1. indium nitride InN, carbon on the indium site (CIn), charge state +1, off-center C, phonon-carrier scattering neglected, directionally averaged: HSE06 (partly with r²SCAN force constants) + T-matrix and Boltzmann transport (remark: the same calculation in r2SCAN missed its lab check on dopants that give free carriers; the defect's scattering is probably a little low; from a small supercell, whose images affect the defect strongly; rough, as an atom is too loosely held to be harmonic) lattice thermal conductivity at 300 K (1e17 defects/cm³) 129 W/(m K), lattice thermal conductivity at 300 K (1e18 defects/cm³) 117 W/(m K), lattice thermal conductivity at 300 K (1e19 defects/cm³) 72.5 W/(m K), lattice thermal conductivity at 300 K (1e20 defects/cm³) 21.2 W/(m K)
2. gallium antimonide GaSb, manganese on the gallium site (MnGa), q = -1, S = 5/2, without phonon–carrier scattering, n_def = 1×10²⁰ cm⁻³: r²SCAN + T-matrix and Boltzmann transport (remark: this method missed its lab check on dopants that give free carriers; the defect's scattering is probably a little low; leaves out scattering by the defect's spin or reorientation) lattice thermal conductivity at 300 K (with only the defect's force-constant change) 22.0 W/(m K)
3. indium arsenide InAs, molybdenum on the indium site (MoIn), q = +1, S = 2/2, without phonon–carrier scattering, n_def = 1×10²⁰ cm⁻³: HSE06 (partly with r²SCAN force constants) + T-matrix and Boltzmann transport (remark: the same calculation in r2SCAN missed its lab check on dopants that give free carriers; the defect's scattering is probably a little low; leaves out scattering by the defect's spin or reorientation) lattice thermal conductivity at 300 K (free paths limited by boundaries to 20 nm) 3.03 W/(m K), lattice thermal conductivity at 300 K (free paths limited by boundaries to 100 nm) 6.58 W/(m K), lattice thermal conductivity at 300 K (free paths limited by boundaries to 1000 nm) 13.4 W/(m K)
4. alpha-Ga₂O₃ [R3̄c], chromium on the gallium site (CrGa), charge q = 0, 2S = 3, n_def = 1×10²⁰ cm⁻³, direction-averaged: r²SCAN + T-matrix and Boltzmann transport (remark: this method missed its lab check; leaves out scattering by the defect's spin or reorientation) lattice thermal conductivity at 300 K (with only the defect's mass change) 16.3 W/(m K), lattice thermal conductivity at 300 K (with only the defect's force-constant change) 16.1 W/(m K)
5. bixbyite In₂O₃ [Ia3̄], silicon at an interstitial site (Siᵢ), defect charge +4, concentration 1e20 cm⁻³, carrier-phonon scattering not included: HSE06 (partly with r²SCAN force constants) + T-matrix and Boltzmann transport (remark: the same calculation in r2SCAN missed its lab check on dopants that give free carriers; the defect's scattering is probably a little low) lattice thermal conductivity at 300 K (with only the defect's force-constant change, as if it had no mass) 8.18 W/(m K)
6. monoclinic HfO₂, phosphorus on the oxygen site (PO), O_3c site, defect charge +1, P relaxed to an interstitial-like position next to the vacated site, without scattering by free carriers, averaged over x, y and z: r²SCAN + T-matrix and Boltzmann transport (remark: this method missed its lab check on dopants that give free carriers; the defect's scattering is probably a little low; the host's anharmonic force constants fit less well than usual) lattice thermal conductivity at 300 K (1e17 defects/cm³) 13.0 W/(m K), lattice thermal conductivity at 300 K (1e18 defects/cm³) 13.0 W/(m K), lattice thermal conductivity at 300 K (1e19 defects/cm³) 12.6 W/(m K), lattice thermal conductivity at 300 K (1e20 defects/cm³) 10.1 W/(m K), lattice thermal conductivity at 300 K (1e21 defects/cm³) 5.11 W/(m K)
7. gallium nitride GaN, boron at an interstitial site (Bᵢ), defect charge +1, concentration 1e20 cm⁻³, carrier-phonon scattering not included: PBEsol (partly with r²SCAN force constants) + T-matrix and Boltzmann transport (remark: the same calculation in r2SCAN missed its lab check on dopants that give free carriers; the defect's scattering is probably a little low) lattice thermal conductivity at 300 K (perpendicular to c) 113 W/(m K), lattice thermal conductivity at 300 K (along c) 106 W/(m K)
8. 4H-SiC, rhenium on the silicon site (ReSi), 4H phase, h site of the Si sublattice, +1 charge state, spin moment 2 μ_B, excluding scattering by free carriers, isotropic average: r²SCAN + T-matrix and Boltzmann transport (remark: this method missed its lab check on dopants that give free carriers; the defect's scattering is probably a little low; leaves out scattering by the defect's spin or reorientation; rough, as it's largely extrapolated to long waves) lattice thermal conductivity at 300 K (1e21 defects/cm³) 39.0 W/(m K)
9. magnesium oxide MgO, sodium at an interstitial site (Naᵢ), defect charge +1, concentration 1e20 cm⁻³, carrier-phonon scattering not included: r²SCAN + T-matrix and Boltzmann transport (remark: this method missed its lab check on dopants that give free carriers; the defect's scattering is probably a little low; may not be converged in the phonon mesh) lattice thermal conductivity at 300 K (with only the defect's force-constant change, as if it had no mass) 34.0 W/(m K)
10. diamond cubic Si [Fd-3m], Se on Si's site, neutral: HSE06 (partly with r²SCAN force constants) + T-matrix and Boltzmann transport (remark: the same calculation in r2SCAN missed its lab check; rough, as it's largely extrapolated to long waves; rough, as its electronic state depends on the k-points; the force constants are rough) lattice thermal conductivity at 300 K (1e21 defects/cm³) 24.1 W/(m K)
11. rhombohedral zinc indium gallium oxide ZnInGaO₄ [R3m], sodium on the indium site (NaIn), ordered structure, neutral charge state, defect concentration 1×10²⁰ cm⁻³: PBEsol (partly with r²SCAN force constants) + T-matrix and Boltzmann transport (remark: the same calculation in r2SCAN missed its lab check; the real, disordered material conducts heat much less well) lattice thermal conductivity at 300 K (perpendicular to c) 16.5 W/(m K), lattice thermal conductivity at 300 K (along c) 12.3 W/(m K)